First-principles data

crystal & system & method & remark & result \\
\hline
free-standing (011) slab of polar orthorhombic (Pca21) Hf0.5Zr0.5O2 with 8 cation layers & P ∥ c, alternating Hf/Zr planes, 1×2 cell, 3 OH⁻ (+ face) and 3 H⁺ (− face) adsorbed per 75 Å² & r2SCAN+rVV10 & not checked against measurements; it may have no barrier to the lower form; only metastable & effective co-ordination number of cation layer 7, counting inwards from the face with positive bound polarisation charge 6.6; effective co-ordination number of cation layer 8, counting inwards from the face with positive bound polarisation charge 5.1 \\
free-standing (111) slab of polar orthorhombic (Pca21) HfO2 with 8 cation layers & without surface passivation, polar axis along [001] & r2SCAN+rVV10 & not checked against measurements & effective co-ordination number of cation layer 7, counting inwards from the face with positive bound polarisation charge 6.7; effective co-ordination number of cation layer 8, counting inwards from the face with positive bound polarisation charge 5.7 \\
freestanding ZrO2 membrane with (112) faces and 8 cation layers, derived from the tetragonal P42/nmc polymorph & Miller indices based on a 3.6 × 3.6 × 5.2 Å unit cell, replacement of 3 O with 2 N, 1 such per 37 Å² cell on each surface & r2SCAN+rVV10 & not checked against measurements; it may have no barrier to the lower form; only metastable & effective coordination number in cation layer 7, counted from the surface with the higher vacuum level 5.9; effective coordination number in cation layer 8, counted from the surface with the higher vacuum level 4.7 \\